## TaCo6Ga (space group Fm-3m)
r²SCAN results
remark: the magnetic order is undecided
magnetic moment per atom: 0.00 μ_B/atom